Calculated properties

We ran r²SCAN on NaBa3N (space group P63/mmc) and found that its plasma energy ħω_p (r2SCAN) is 2.69 eV, its ρph(77 K) from Ziman's formula with r2SCAN is 8.02 μΩ-cm, its phonon-limited (1/ρ)(dρ/dT) at T = 300 K from r2SCAN is 0.35 % per K, its τ_Drude(300 K) is 17.7 fs, its ρ_max/ρ_min over crystal directions in r2SCAN is 1.49 and its r2SCAN electron-phonon resistivity at 300 K in the lowest-resistivity direction is 33.86 μΩ-cm.

When Li2Si4O9 (lithium tetrasilicate) (space group P-1) is calculated with r2SCAN+rVV10, the volume is 13.9 Å^3/atom.

When MgMoO4 (magnesium molybdate) (space group I4_1/amd) is calculated with r²SCAN (remark: without LO-TO splitting), the highest optical phonon frequency at Γ is 964 cm-1.

We ran r²SCAN on LaHoZn2 intermetallic (space group Fm-3m) (remark: 4f moments left out; the magnetic order is undecided) and found that its total magnetic moment per atom is 0.10 Bohr magnetons per atom.

We ran r²SCAN on Ba2SrSn2O7 (barium strontium tin oxide) (space group I4/mmm) and found that its formation energy per atom is -2.54 eV atom⁻¹.

When KFeS2 (potassium iron disulfide) (space group C2/c) is calculated with r²SCAN, the electron effective mass is 5.11 m_e.

When TbHo2BiO3 (terbium holmium bismuth oxide) (space group C2/m) is calculated with r²SCAN, the mass per unit volume is 9.53 g/cm³ and the energy relative to competing phases is 50 meV per atom.

We ran r²SCAN on ThZn4 intermetallic (space group I4/mmm) and found that its mass per unit volume is 8.87 g/cm³, its energy relative to competing phases is -38 meV per atom, its cohesive energy Ec is 2.70 eV atom⁻¹ and its density of states at the Fermi level is 0.42 per eV per atom.